Calculated properties

When the elementary step CH2CHCHCH2* + * → CH2CHCHCH* + H* on Ru(0001) is calculated with harmonic transition-state theory on rev-vdW-DF2 (remark: this method missed its lab check on barriers), the 200 °C forward rate constant, log10(k/s⁻¹) is 10.3, the 300 °C forward rate constant, log10(k/s⁻¹) is 10.8, the 400 °C forward rate constant, log10(k/s⁻¹) is 11.1, the log10 of the reverse rate constant in s⁻¹ at 300 °C, per site at unit coverages is 7.3 and the common logarithm of the reaction probability per molecule striking the surface from the gas at 300 °C is 0.0. We ran harmonic transition-state theory on r2SCAN+rVV10//rev-vdW-DF2 on the reaction CH2CO* → CH2C* + O* on Mo(111) (remark: the same calculation in rev-vdW-DF2 missed its lab check on barriers) and found that its 200 °C forward rate constant, log10(k/s⁻¹) is 9.5, its 300 °C forward rate constant, log10(k/s⁻¹) is 10.2, its 400 °C forward rate constant, log10(k/s⁻¹) is 10.6, its log10 of the reverse rate constant in s⁻¹ at 300 °C, per site at unit coverages is -0.4 and its common logarithm of the reaction probability per molecule striking the surface from the gas at 300 °C is 0.0.